First-principles data

Q: What does HSEsol give for Au₂AgSn (Pm, #6)?
A: The computed bandgap energy is 0.00 eV.

Task: estimate the WC result for Sc₂RhZn (P4/mmm, #123) (remark: doubtful).
Answer: average Fermi velocity 3.410 10⁵ m/s

Q: What does rVV10 give for NbSeS4 (C2/c)?
A: The N(E) within ~0.4 eV of EF is 0.351 states/eV per atom and the frequency of the highest optical mode at Γ in the computed cell is 385.9 1/cm.

Task: estimate the r²SCAN result for YGaTe₂ (Amm2, #38) (remark: without LO-TO splitting).
Answer: highest phonon wavenumber at q = 0 (without LO–TO splitting) 199 1/cm

Task: estimate the PET-OMAD-S (machine-learned potential) result for Mg₄GeSe₄S (Cm, #8).
Answer: transverse sound velocity vt of the polycrystalline aggregate 3.107 km/s and θD from the mean sound velocity 377.8 K

Task: estimate the MACE-MPA-0 (machine-learned potential) result for TiHf₂Nb₃C₃ (R3, #146).
Answer: enthalpy of formation -0.61 eV/atom

Q: What does PBEsol give for Nb₃Mo₅ (Fmmm, #69)?
A: The θD from the mean sound velocity is 419.9 K.

Q: What does r²SCAN+D3(BJ) give for LiAlO₂ (I4̄2d, #122)?
A: The softest optical mode frequency at q = 0 (negative if unstable) is 306.7 1/cm, the mean electronic dielectric constant ε∞ is 2.685, the n_avg (long-wavelength limit, mean over directions) is 1.639 and the optical anisotropy Δn (ne − no) is 0.017.
When LiAlO2 (phase not stated) is measured, the refractive index is 1.606 (at 589 nm, along c).